DFT results

formula & symmetry & case & method & remark & calculated band gap [eV] \\
\hline
ordered TiSe0.6S1.4 & Cm & - & r2SCAN+rVV10 & - & 0.00 \\
SrCaOI2 & C2/m & - & r2SCAN+rVV10 & - & 3.77 \\
USb2O6 & C2/m & - & hybrid DFT (HSE06) & - & 2.60 \\
Zr4AlSi & P4/mcc & - & DFT (r2SCAN) & - & 0.00 \\
Ca6Zr5TiF36 & C2/m & - & PBE0 & - & 8.02 \\
CsSnAsSe3 & R3m & - & hybrid DFT (HSE06) & - & 1.59 \\
Lu4IrAu3 & Pmm2 & spin polarisation off & DFT (r2SCAN) & - & 0.00 \\
KFeSi2O6 & Fdd2 & - & r2SCAN+U & - & 3.67 \\
LiAlGe2P4 & I-4 & - & hybrid DFT (HSE06) & - & 2.00 \\
RbMnI3 & Imma & - & hybrid DFT (HSE06) & - & 2.99 \\
Li7PH4 & I4/mmm & - & DFT (r2SCAN) & - & 1.93 \\
BPH3F5 & R3 & - & r2SCAN+D4 & - & 7.25 \\
ordered NaSn0.5Ge0.5F3 & Pm & - & hybrid DFT (HSE06) & - & 4.74 \\
RuMoBr6 & Pmm2 & - & r2SCAN+U+rVV10 & - & 0.21 \\
K2PtC2 & P-3m1 & - & DD-r2SCANH with spin-orbit coupling & - & 1.45 \\
La3Ag3Sb4 & I-43d & - & hybrid DFT (HSE06) & - & 0.82 \\
TaV2Al3Si3 & C2 & - & DFT-PBE & - & 0.00 \\
CaMgAu5 & I-4m2 & - & DFT (r2SCAN) & - & 0.00 \\
CsKCdTe2 & I-4m2 & - & HSEsol & - & 1.45 \\
DyPt2Sb & Pnma & - & DFT-PBE & 4f levels left out & 0.00 \\
Li2CrMoO4 & Pmc2_1 & - & DFT (r2SCAN) & - & 0.00 \\
BeGeP2 & Pna2_1 & - & hybrid DFT (HSE06) & - & 1.46 \\
Rb2Te3 & Immm & - & hybrid DFT (HSE06) & - & 1.24 \\
KCuAu4S3 & Ibam & - & hybrid DFT (HSE06) & - & 2.49 \\
orthorhombic lanthanum tantalate & - & - & r2SCAN+rVV10 & - & 3.83 \\
NaNiH3 & Pm-3m & - & r2SCAN+rVV10 & - & 0.00 \\
CaMg2F6 & I4/mmm & - & DFT (r2SCAN) & - & 7.17 \\
TlCa2SbTe4 & R3m & - & DFT (r2SCAN) & - & 0.50 \\
K2Pb2S3 & R32 & - & hybrid DFT (HSE06) & - & 2.08 \\
Sb2TeSe2 & P21/m & - & hybrid DFT (HSE06) & - & 0.59 \\
BaAuSeF & Cmme & - & r2SCAN+rVV10 & - & 1.93 \\
Sr2Ca3B3N6 & Fmmm & - & r2SCAN+rVV10 & - & 0.00 \\